monoclinic cobalt platinum nickel silicide (CoPtNi₂Si₄) (P2₁/m), -0.8% biaxial strain in the (001) plane by SevenNet-0 (machine-learned potential) -> elastic strain energy 0.957 meV/atom, mean biaxial stress (tension positive) -1.500 GPa
trigonal K₃NaS₂O₈ (P-3m1), +2.4% biaxial strain in the (10-10) plane by PET-OMAD-S (machine-learned potential) -> elastic strain energy 3.219 meV/atom, mean biaxial stress (tension positive) 1.380 GPa
monoclinic ordered Ga₁.₅Al₀.₅O₃ (Cm), +3% biaxial strain in the (001) plane by PET-MAD-S 1.6 (machine-learned potential) -> elastic strain energy 20.94 meV/atom, mean biaxial stress (tension positive) 10.60 GPa
delafossite CuRhO₂ (R-3m), -0.8% uniaxial strain along [1-100] by r2SCAN meta-GGA -> elastic strain energy 0.422 meV/atom, uniaxial stress (+ tensile, − compressive) -1.275 GPa
rhombohedral LaGaO₃, -1.2% biaxial strain in the (0001) plane by PET-OMAD-S+D3(BJ) (machine-learned potential) -> elastic strain energy 3.911 meV/atom, mean biaxial stress (tension positive) -4.513 GPa
monoclinic SnGeSi₂O₈ (C2), +1.5% biaxial strain in the (001) plane by DFT (PBEsol) (remark: doubtful: it includes the strain energy of another functional's geometry) -> elastic strain energy 2.435 meV/atom
GeSe, 2D sheet, -1% biaxial strain in its plane by DFT-LDA -> elastic strain energy 1.949 meV/atom, mean in-plane stress (σ_xx + σ_yy)/2 (negative in compression) -0.829 N/m
BiSbIBr₅, 2D sheet, +1.5% biaxial strain in its plane by PET-OMat-S (machine-learned potential) -> elastic strain energy 1.324 meV/atom, mean in-plane stress (σ_xx + σ_yy)/2 (negative in compression) 0.236 N/m